Calculated properties

crystal; space group; system; method; remark; S at carrier concentration 1e+18 cm⁻³ and T = 600 K [μV K⁻¹]; S at carrier concentration 1e+19 cm⁻³ and T = 600 K [μV K⁻¹]; S at carrier concentration 1e+20 cm⁻³ and T = 600 K [μV K⁻¹]
Ga4SnSb2Te; I-42m; electrons; r2SCAN with spin–orbit coupling; The undoped crystal's own electrons and holes change the coefficient by 10 μV/K or more up to 10¹⁸ per cm³ at 600 K and up to 10¹⁹ at 900 K, and the second set's often at heavier doping and lower temperature too. Those values hang on the gap, and on giving electrons and holes the same relaxation time. r2SCAN usually makes a gap too narrow. HSE06 gives these bands a gap of 0.63 eV; -286; -229; -140
Ruddlesden-Popper Zr₂Ba₃S₇; #139; free carriers (electrons); HSE06 with spin–orbit coupling; -; -510; -313; -132